Computed values

Q: What does vdW-DF-cx give for monoclinic HfSe2IBr (space group C2) (remark: doubtful: it includes the strain energy of another functional's geometry)?
A: The formation energy is -1.19 eV per atom.

Q: What does HSE03 give for rhombohedral manganese aluminum hydride (MnAlH6) (space group R-3) (remark: doubtful: it relaxed to a cell whose proportions differ from the given one's by over 8%)?
A: The volume is 10.0 Å³ per atom.

Q: What does HSE06 give for rhombohedral Li6As2O6SeS (space group R3)?
A: The theoretical band gap is 3.37 eV.

Task: estimate the MACE-MPA-0 (machine-learned potential) result for monoclinic La4N2O3 (space group C2/m) (remark: without LO-TO splitting).
Answer: highest zone-center phonon frequency 537 cm⁻¹

Q: What does r²SCAN give for tetragonal GaAlPBi (space group P-4m2)?
A: The shear modulus (Hill average) is 35.82 GPa, the Young's modulus (Hill average) is 89.85 GPa, the elastic constant C11 is 115.9 GPa, the elastic constant C12 is 24.26 GPa, the elastic constant C13 is 42.71 GPa and the elastic constant C33 is 96.69 GPa.

Q: What does r2SCAN+SOC give for orthorhombic Ti4PtZn intermetallic (space group Cmmm)?
A: The formation energy is -0.48 eV per atom.

Q: What does rev-vdW-DF2 give for cubic TiNbAl4 intermetallic (space group F-43m)?
A: The Poisson's ratio (Hill average) is 0.204, the longitudinal speed of sound in a polycrystal is 7.583 km/s, the transverse speed of sound in a polycrystal is 4.624 km/s and the elastic Debye temperature is 605.6 K.

Task: estimate the AM05 result for orthorhombic La2CuAuZn4Ge2 (space group Amm2) (remark: doubtful: it includes the strain energy of another functional's geometry).
Answer: formation energy -0.52 eV per atom

Q: What does HSEsol give for trigonal NiRu2 intermetallic (space group P-3m1)?
A: The theoretical band gap is 0.00 eV.

Task: estimate the PBEsol result for hexagonal magnesium zirconium indium carbide (MgZr4InC2) (space group P-6m2).
Answer: formation energy -0.64 eV per atom

Task: estimate the OFR2 result for tetragonal Ni2CuIn intermetallic (space group P4/mmm) (lattice parameters set to Pd2CuIn values).
Answer: density of states within about 0.2 eV of the Fermi level 0.449 states/eV per atom, mean Fermi velocity 3.647 10⁵ m/s and largest spin moment on one atom 0.000 μB

Q: What does LDA give for Au2In3 (space group P-3m1)?
A: The lowest optical phonon at the zone centre (negative if imaginary) is 48.91 cm⁻¹.